Zr₂NpK₃S₆ in C2/m; DFT (r2SCAN); ΔH_f: -1.81 eV/atom
SnPd₂Sr₂ in C2/c; DFT (r2SCAN); ΔH_f: -0.76 eV/atom
InAlF4 in P4/mmm; DFT (r2SCAN); ΔH_f: -3.16 eV/atom
SbB₂O₄F in P3₂; DFT (r2SCAN); ΔH_f: -2.31 eV/atom
Ni₃Cr₄Zr₂C₃ in C2/c; DFT (r2SCAN); ΔH_f: -0.27 eV/atom
BiAg₆Cl₁₂ in R-3; r2SCAN+rVV10; ΔH_f: -0.70 eV/atom
Au₅Sr₆Sb in Immm; DFT (r2SCAN); ΔH_f: -0.84 eV/atom
IrFe₂Nb in P4/mmm; DFT (r2SCAN); ΔH_f: -0.17 eV/atom
Ni₁₄GeSi in P4/mmm; DFT (r2SCAN); ΔH_f: -0.13 eV/atom
Ce₂Te₄O₁₁ in C2/c; r2SCAN+U; ΔH_f: -2.07 eV/atom
MgCu3 in I4/mmm; DFT (r2SCAN); ΔH_f: -0.03 eV/atom
Ni₁₀TbSi₂ in P4/nmm; DFT (r2SCAN); ΔH_f: -0.41 eV/atom
La2Au3InGa4 in P-4m2; DFT (r2SCAN); ΔH_f: -0.74 eV/atom
CoZnMg₃₀O₃₂ in P4/mmm; r2SCAN+U; ΔH_f: -2.95 eV/atom
Na2MnSnSe4 in I-4; r2SCAN+rVV10; ΔH_f: -0.91 eV/atom
PuTl₂O₂F₄ in C2/m; DFT (r2SCAN); ΔH_f: -2.57 eV/atom
LaPtCuSn2 in P4/nmm; DFT (r2SCAN); ΔH_f: -0.77 eV/atom
AlIr₂ZrCa in I-4m2; DFT (r2SCAN); ΔH_f: -0.81 eV/atom
Ga₃NbZr₄ in I4/mcm; DFT (r2SCAN); ΔH_f: -0.58 eV/atom
Fe₂KCl₆ in P-1; r2SCAN+U+rVV10; ΔH_f: -1.34 eV/atom
Zr2Cr3Fe in C2/m; DFT (r2SCAN); ΔH_f: 0.07 eV/atom
MnPt15In4 in P4/mmm; DFT (r2SCAN); ΔH_f: -0.45 eV/atom
GaMgAs in Cmcm; DFT (r2SCAN); ΔH_f: -0.43 eV/atom
PdBa₂ in Pnma; DFT (r2SCAN); ΔH_f: -0.37 eV/atom
InCuRbF₆ in Imma; DFT (r2SCAN); ΔH_f: -2.54 eV/atom
FeCo6Ge3 in P21/m; DFT (r2SCAN); ΔH_f: 0.00 eV/atom
CoNi2Rh in I-4m2; DFT (r2SCAN); ΔH_f: -0.01 eV/atom
Ag₆Mg₆Y in Immm; DFT (r2SCAN); ΔH_f: -0.17 eV/atom
SnInKCl₆ in P312; r2SCAN+rVV10; ΔH_f: -1.55 eV/atom
AuTl2 in I4/mcm; DFT (r2SCAN); ΔH_f: -0.04 eV/atom
Co₂NdBaO₅ in P4/mmm; r2SCAN+U; ΔH_f: -2.33 eV/atom
Ga₂Zn₇Mg₃ in R-3m; DFT (r2SCAN); ΔH_f: -0.05 eV/atom